trigonal intermetallic Ba3La6Co2Cu [P-31m]
functional: PET-OMat-S (machine-learned potential)
remark: doubtful: the cell and its end members may not have kept one structure
energy of mixing from BaLa2Co and BaLa2Cu in the P-3m1 structure: -22.06 meV/atom

monoclinic strontium niobium nitride (Sr2NbN3) [C2/c]
functional: DSH
theoretical widest gap near the Fermi level: 3.990 eV
theoretical gap between filled and empty levels: 3.990 eV